Computed values

compound  space group  case  functional  surface energy [J/m2]
calcium zinc oxide Ca5ZnO6  C2/m, #12  (1 3 1) surface  r²SCAN  0.74
Gd8Al7SiO24  P-1, #2  (1 0 -1) surface  r²SCAN  1.59